Q: What does transition-state theory on optB88-vdW//r2SCAN+rVV10 give for the reaction HfI4 → HfI3* + I* at a full inhibitor layer of butanal (bound by butanal → C4H7O* + ½ H2; 3.8 per nm²), less one molecule per cell, on bare Ru(0001) surface (in-plane cell area 1.57 nm², pressure of the gas 10 Pa) (remark: not checked against measurements; from a constrained structure, not a true saddle; the inhibitors move aside, over an unknown barrier; with estimated vibrations)?
A: The log10 of the backward rate constant (s⁻¹) at 250 °C is 9.9 and the lg of the reactive collision probability at the surface at 250 °C is 0.0.

Task: estimate the B2GP-PLYP-D3(BJ)//ωB97X-D3(BJ) result for the gas-phase dissociative ionization e⁻ + PMe2(NCO) → PMe2 + NCO⁺ + 2 e⁻ (remark: not checked against measurements).
Answer: minimum energy thermochemically required for the reaction at 0 K 15.66 eV

Q: What does harmonic transition-state theory on rev-vdW-DF2 give for the reaction AlH(CH3)2F* + TiF3* → Al(CH3)2F* + TiHF3* on Al-terminated γ-TiAl(110) (remark: this method missed its lab check on barriers; a lower minimum lies just before the saddle)?
A: The log10 of the site-normalized forward rate constant in s⁻¹ at unit coverages, 200 °C is 13.0, the log10 of the site-normalized forward rate constant in s⁻¹ at unit coverages, 300 °C is 13.1 and the log10 of the site-normalized forward rate constant in s⁻¹ at unit coverages, 400 °C is 13.1.

Task: estimate the transition-state theory on r2SCAN+rVV10 result for a single Mg adatom on Si(111), with one CH3 on each top Si atom (remark: this method missed its lab check on barriers; the prefactor is assumed, and may be tenfold off; only a scale, as the barrier is under 3 kT).
Answer: hopping rate per path in the easiest direction at 25 °C 5.5e+12 s⁻¹, hopping rate per path in the easiest direction at 100 °C 7.1e+12 s⁻¹, hopping rate per path in the easiest direction at 250 °C 1e+13 s⁻¹ and hopping rate per path in the easiest direction at 400 °C 1.3e+13 s⁻¹

Q: What does HSE06 hybrid DFT give for Al substitutional at the Mo site of freestanding single-layer 2H-MoSe2 (remark: the spin is unsure; such sites, shapes and spins missed their lab check)?
A: The μ_spin, net, at charge +1 is 2 μB, the μ_spin, net, at charge 0 is 3 μB and the μ_spin, net, at charge -1 is 2 μB.

Task: estimate the optB88-vdW//r2SCAN+rVV10 result for the reaction HfCl4 → HfCl3* + Cl* at a full inhibitor layer of isopropanol (bound by iPrOH → C3H7O* + ½ H2; 4.0 per nm²), less one molecule per cell, on bare W(110) surface (1.48 nm² surface unit cell) (remark: not checked against measurements).
Answer: reaction energy with the products still adsorbed, referenced to the separated reactants -2.28 eV

Q: What does harmonic transition-state theory on RPBE//rev-vdW-DF2 give for the reaction AlCpI2* → AlCpI* + I* on Al/Co-terminated CoAl(110) (remark: close to its periodic image, so may depend on the cell's size; the barrier may be far too high, as the path may not begin at the reactant's lowest pose; no saddle was found on the path)?
A: The base-10 logarithm of the per-site reverse rate constant in s⁻¹ at 300 °C and unit coverages is 4.8 and the log10 of the reactive uptake coefficient per gas-surface collision at T = 300 °C is 0.0.

Task: estimate the transition-state theory on CCSD(T)//PBE0-D3(BJ) result for the gas-phase reaction GeMe3(OiPr) → GeMe3(OH) + propene (remark: not checked against measurements).
Answer: log10(k∞/s⁻¹) at 200 °C -15.5, log10(k∞/s⁻¹) at 300 °C -10.4 and log10(k∞/s⁻¹) at 400 °C -6.8

Task: estimate the r2SCAN meta-GGA result for Cl_O in amorphous In-Ga-Zn-O (In:Ga:Zn = 10:1:1) (at an O site with original In–O bond lengths of 2.15, 2.15, 2.21 and 2.21 Å) (remark: a learned potential made the glass; not checked against measurements; one site in one model).
Answer: energy of the oxygen vacancy filling reaction with half a molecule of Cl2 (defect charge 0 unfilled and +1 filled, Fermi level at the conduction band minimum, negative if favoured) -1.55 eV and energy of the oxygen vacancy filling reaction with half a molecule of Cl2 (defect charge +2 unfilled and +1 filled, Fermi level at the conduction band minimum, negative if favoured) -1.45 eV

Task: estimate the PBEsol ΔSCF on HSE06 geometries result for a Si atom (bonded to 3 Si at 2.34 to 2.36 Å and 1 Ge at 2.40 Å; 2.0 Å into the Si0.5Ge0.5 from the interface) in a stack of SiO2 on (001)-oriented Si0.5Ge0.5 strained to match the silicon lattice (remark: atoms' shifts narrowly missed their lab check; one small model of the interface; the alloy is an ordered stand-in; the frozen core made Si's shifts 12% too large in test molecules).
Answer: Si 2p chemical shift from the average binding energy in the bulk-like region of the Si0.5Ge0.5 -0.13 eV, initial-state contribution to the Si 2p core-level shift relative to the mean line inside the Si0.5Ge0.5 -0.26 eV and Si 2p binding-energy shift due to final-state effects (reference: average line inside the Si0.5Ge0.5) 0.13 eV

Task: estimate the rev-vdW-DF2 result for the Mo(CH3C(O)CHC(CH2)O) adspecies on (111)-oriented Mo (remark: this method missed its lab check).
Answer: reaction energy to form it from solid molybdenum and gaseous CH4, H2O and H2 2.53 eV

Q: What does r2SCAN+rVV10 on rev-vdW-DF2 geometries give for an ordered monolayer of the phosphonic acid C11H25O3P (R-PO(OH)2 → RPO3H* + H*, R = undecyl, H* on a surface anion) on pristine m-ZrO2(-111) (remark: not checked against measurements; a small difference, which magnifies errors; at one density or more, a proton has passed between the heads, so the equation gives their average form; at one density or more, protons moved, so the layer isn't quite the equation's product)?
A: The differential reaction energy per molecule from 2.25 to 4.51 molecules/nm² (negative = favorable) is -2.7 eV.

Task: estimate the r2SCAN meta-GGA result for polar orthorhombic HfO2 (space group 29) with cation-site Gd at 12.5% and compensating O vacancies on 3.12% of the O sublattice ((111) film, +2% biaxial strain, Hf28Gd4O62 SQS cell, single domain, axis 1 = long axis, axis 3 ∥ P (fluorite reference)) (remark: not checked against measurements; the polar phase is strongly distorted).
Answer: e31 piezoelectric coefficient 0.69 C m⁻², e32 piezoelectric coefficient -0.56 C m⁻², e15 piezoelectric coefficient 0.49 C m⁻² and e24 piezoelectric coefficient 0.88 C m⁻²

Task: estimate the HSE06 on r2SCAN+rVV10 geometries result for Lu,Ta-codoped polar orthorhombic ZrO2 (Pca2₁) with 3.12% Lu and 3.12% Ta on the cation sites (no applied stress, Zr30LuTaO64 quasirandom supercell (one configuration), homogeneous reversal via polar-spacer layer interchange) (remark: the band's highest image may be no saddle; another path to the same state is lower).
Answer: calculated E_g (at the transition state) 5.9 eV

Q: What does PBE0-D3(BJ)/SMD//B3LYP-D4 with no outer waters give for the aqueous conversion of [Co(C3H5NO2S)(H2O)3] (octahedral, quartet, ligand bound by 1 amine N, 1 carboxyl O and 1 thiol S) to [Co(C3H5NO2S)(H2O)2] (trigonal bipyramidal, quartet, ligand bound by 1 amine N, 1 carboxyl O and 1 thiol S) (balanced by liquid water; ligand, in any protonation state: L-cysteinate) (remark: not checked against measurements)?
A: The standard Gibbs free energy change at 25 °C is -0.6 kJ/mol.

Q: What does PBEsol ΔSCF on r2SCAN+rVV10 geometries give for an N atom (bonded to 2 H and N) of intact adsorbed N2H4 on clean α-Al2O3(0001) slab (adsorbed at a surface density of 0.73 × 10¹⁴ per cm²) (remark: not checked against measurements)?
A: The N 1s core-electron binding energy shift (ΔCEBE) relative to N bound to 2 H and N in an isolated N2H4 molecule is -0.19 eV.

Q: What does r2SCAN meta-GGA give for interstitial Pb in organosilicate glass (SiCOH) with a CH3/Si ratio of 2/3 (total cell charge +1, mean over cells of the lowest-energy site) (remark: the glass is a bond-switching model)?
A: The net atomic charge of Pb from Bader analysis is 0.88 e and the total magnetic moment is 1 μB.

Q: What does r2SCAN meta-GGA give for a Ga atom (bonded to 4 O; 2.59 Å from the defect) at interstitial H (charge -1; as H on metal; nearest metals Zn at 1.7 Å, Zn at 1.7 Å, Ga at 2.6 Å, Zn at 2.7 Å and Ga at 3.0 Å) in non-crystalline In–Ga–Zn oxide with [In]:[Ga]:[Zn] = 1:3:6 (remark: not checked against measurements; a learned potential made the glass; usually not the lowest form at this charge; without the cell's charged background, about 0.2 eV higher per unit of positive charge; with the core hole its sign may differ)?
A: The initial-state Ga 1s core-level shift (CLS) from the mean Ga binding energy in the defect-free film is -0.24 eV and the change in the atom's initial-state Ga 1s binding energy on introducing the defect is -0.08 eV.

Q: What does r2SCAN ΔSCF on r2SCAN+rVV10 geometries give for a C atom (in CH3Ga; bonded to 3 H and Ga) of reacted GaMe3 (split into CH3Ga (on Ru), CH3 (on Ru) and CH3 (on Al and Ru)) on bare RuAl (110) substrate (adsorbed at a surface density of 1.00 × 10¹⁴ per cm²) (remark: not checked against measurements; other products may be lower)?
A: The C 1s core-level shift (CLS) referenced to C with 3 H and one Ga as bonded neighbors in the free TMGa molecule, corrected by adding the work function of the adsorbate-free surface is -1.02 eV, the initial-state part of the C 1s shift (relative to C bonded to 3 H and Ga in gaseous GaMe3, after adding the adsorbate-free surface's work function) is 1.07 eV and the final-state (screening) part of the C 1s shift (relative to C bonded to 3 H and Ga in gaseous GaMe3, after adding the adsorbate-free surface's work function) is -2.09 eV.

Task: estimate the LAK on r2SCAN geometries result for an O atom (bonded to 3 Ga; 2.88 Å from the defect) at interstitial H (charge -1; as H on metal; nearest metals Zn at 1.7 Å, Zn at 1.7 Å, Ga at 2.8 Å, Ga at 3.0 Å and Ga at 3.4 Å) in non-crystalline In–Ga–Zn oxide with [In]:[Ga]:[Zn] = 1:3:2 (remark: such values missed their lab check; a learned potential made the glass; usually not the lowest form at this charge).
Answer: ¹⁷O quadrupolar coupling constant C_Q 5.80 MHz

Task: estimate the DD-r2SCAN result for Sn on Ga's site next to interstitial H in InGaZnO4 [P2/m] (with its cations ordered, net spin 1 μB at charge +1 and 0 μB at charge 0, in a metastable form at charge 0) (remark: one charge is never the lowest (negative U); the pair isn't bound at some charges; such values missed their lab check).
Answer: reorganization energy in charge state +1, from the optimized geometry of charge state 0 1.45 eV

Q: What does RPBE//r2SCAN+rVV10 give for the reaction Al(CH3)3(g) + H* → Al(CH3)2* + CH4(g) (exchange with a surface group; the two bonds swap partners) at a surface C atom at a step's edge on H-terminated 4H-SiC(0001) with bilayer steps (surface cell area 2.62 nm²) (remark: not checked against measurements)?
A: The E_a from the adsorbed state is 2.00 eV, the relative energy of the transition state (zero = separated reactants) is 2.15 eV, the reverse activation energy from the adsorbed products is 2.08 eV and the energetic span of the reaction path, desorption included (largest rise from any state to a later one) is 2.15 eV.

Task: estimate the transition-state theory on HSE06-D3(BJ)//r2SCAN+rVV10 with a ωB97M-V cluster correction result for the reaction SiH2Cl2(g) → SiHCl2* + H* (dissociative adsorption) at the two atoms of one dimer (bare Ge and bare Ge) on otherwise Cl-covered Ge(001)-2×1 (2.56 nm² cell) (remark: r2SCAN+rVV10 missed its lab check on barriers).
Answer: log10 of the rate in s⁻¹ per unoccupied site for gas-phase reactant at 1 Torr crossing the barrier at 300 °C -1.6, log10 of the rate in s⁻¹ per unoccupied site for gas-phase reactant at 1 Torr crossing the barrier at 400 °C -1.2, log10 of the rate in s⁻¹ per unoccupied site for gas-phase reactant at 1 Torr crossing the barrier at 500 °C -0.9, log10 k_ads→TS (k in s⁻¹) at 300 °C 2.8, log10 k_ads→TS (k in s⁻¹) at 400 °C 4.2 and log10 k_ads→TS (k in s⁻¹) at 500 °C 5.2

Task: estimate the HSE06-D3(BJ)//r2SCAN+rVV10 result for the reaction H2(g) + Cl* → H* + HCl(g) (exchange with a surface group; the molecule's H atom bonds to the surface group's Cl atom, and the rest of the molecule stays on the surface) at a surface Ga atom on otherwise clean GaN(11-20) (a neighbouring N bears H, 1.14 nm² cell) (remark: not checked against measurements; the saddle covers only part of the step).
Answer: E_a from the adsorbed state 1.32 eV, relative energy of the transition state (zero = separated reactants) 1.10 eV, reverse activation energy from an intermediate 0.88 eV and energetic span of the reaction path, desorption included (largest rise from any state to a later one) 1.41 eV